Computed values

Compound	Space group	Theory	Remark	DOS within ~0.2 eV of E<sub>F</sub> [states/eV per atom]
Ta2W4Nb	R-3m	optB88-vdW	doubtful: the average over energy may be far from the value at the Fermi level itself, and can even change the other way	0.549